Simulation summary

1. Sc6Sb5Se (space group No. 12): r2SCAN elastic stiffness C46 17.1 GPa
2. Pd5Ga2 (space group Pnma): r2SCAN elastic stiffness C11 233 GPa, elastic stiffness C12 137 GPa, elastic stiffness C13 115 GPa, elastic stiffness C22 247 GPa, elastic stiffness C23 144 GPa, elastic stiffness C33 256 GPa
3. Sc2Ni2Ga (space group Immm): r2SCAN elastic stiffness C11 203 GPa, elastic stiffness C12 89.8 GPa, elastic stiffness C13 92.9 GPa, elastic stiffness C22 222 GPa, elastic stiffness C23 68.9 GPa, elastic stiffness C33 164 GPa
4. Hf2VFe3 (space group No. 166): r2SCAN elastic stiffness C11 268 GPa, elastic stiffness C12 69.7 GPa, elastic stiffness C13 75.0 GPa, elastic stiffness C33 234 GPa, elastic stiffness C44 68.1 GPa, elastic stiffness C14 7.2 GPa
5. Ti4ZnAl11 (space group No. 99): r2SCAN elastic stiffness C11 224 GPa, elastic stiffness C12 72.4 GPa, elastic stiffness C13 54.1 GPa, elastic stiffness C33 227 GPa, elastic stiffness C44 90.0 GPa, elastic stiffness C66 117 GPa
6. BaIn2F8 (space group C2/m): r2SCAN elastic stiffness C11 204 GPa, elastic stiffness C12 67.5 GPa, elastic stiffness C13 67.1 GPa, elastic stiffness C22 181 GPa, elastic stiffness C23 74.4 GPa, elastic stiffness C33 164 GPa
7. Y3Mg3CuGa2 (space group No. 189): r2SCAN elastic stiffness C11 113 GPa, elastic stiffness C12 31.5 GPa, elastic stiffness C13 49.1 GPa, elastic stiffness C33 99.7 GPa, elastic stiffness C44 64.4 GPa
8. CuAuO2 (space group No. 12): r2SCAN elastic stiffness C46 -4.9 GPa
9. CoPt (space group No. 63): r2SCAN elastic stiffness C44 90.3 GPa, elastic stiffness C55 82.6 GPa, elastic stiffness C66 40.7 GPa
10. Ba4InSb4 (space group No. 137): r2SCAN+rVV10 elastic stiffness C11 49.2 GPa, elastic stiffness C12 32.5 GPa, elastic stiffness C13 18.5 GPa, elastic stiffness C33 58.5 GPa, elastic stiffness C44 10.5 GPa, elastic stiffness C66 24.4 GPa
11. AlCrW2O8 (space group No. 13): r2SCAN+U elastic stiffness C11 390 GPa, elastic stiffness C12 148 GPa, elastic stiffness C13 168 GPa, elastic stiffness C22 380 GPa, elastic stiffness C23 184 GPa, elastic stiffness C33 318 GPa
12. MnNi4Ga (space group No. 12): r2SCAN elastic stiffness C44 119 GPa, elastic stiffness C55 68.7 GPa, elastic stiffness C66 116 GPa, elastic stiffness C15 29.6 GPa, elastic stiffness C25 4.8 GPa, elastic stiffness C35 -30.6 GPa